Formula, Space group, Case, Theory, Result
Rb2WClI3Br2, Cm, -, optB88-vdW, D(E) averaged from about 0.4 eV below to about 0.4 eV above EF 0.831 states/eV per atom
ZnN₆, "C2, No. 5", "Si dopant on a N site (SiN) (site 6 of 8), 1 in 48", r²SCAN, total spin moment per cell 1 μ_B; largest local spin magnetic moment μ_spin 0.260 μ_B
Rb2NiCl5, I4mm, "(100) surface, 17.6 Å film", r2SCAN+rVV10, largest local spin magnetic moment μ_spin 0.867 μ_B
ScGa3Al3N7, R3m, "Zn substituting for Ga (site 2 of 3), 16.7% Zn", HISS, calculated widest gap in the density of states around EF 1.926 eV; calculated energy gap between occupied and unoccupied states 0.000 eV; total spin moment per cell 0.999 μ_B; largest local spin magnetic moment μ_spin 0.502 μ_B